{"formula": "CsGeBrCl2", "sg": "Cm", "xc": "r²SCAN", "E_f [eV/atom]": -1.47}
{"formula": "In2PAs", "sg": "I-42d", "xc": "PBEsol", "remark": "doubtful: it includes the strain energy of another functional's geometry", "E_f [eV/atom]": -0.19}
{"formula": "HfZrTi2O8", "sg": "P2", "xc": "r²SCAN", "remark": "doubtful: it includes the strain energy of another functional's geometry", "E_f [eV/atom]": -3.56}
{"formula": "In5P4As", "sg": "Imm2", "xc": "MACE-MPA-0 (machine-learned potential)", "E_f [eV/atom]": -0.24}